Calculations on a sheet of ZrSnSe4 (P2/c) (2 layers) with HSEsol yield a computed smallest valence-to-conduction band gap at the same k-point of 1.217 eV.
With r²SCAN+rVV10, we obtain for a two-dimensional structure of Sn2HfSiO6 (R3, #146) (3-layer stack) a computed smallest valence-to-conduction band gap at the same k-point of 3.377 eV.
With DFT-HSE06, we obtain for the (010) surface of InAlBSb3 (Imm2) (4.2 Å film) a computed smallest valence-to-conduction band gap at the same k-point of 1.108 eV.
Calculations on In3Ga2AsSb4 (Imm2, #44) with DFT-HSE06 yield a computed smallest valence-to-conduction band gap at the same k-point of 0.240 eV.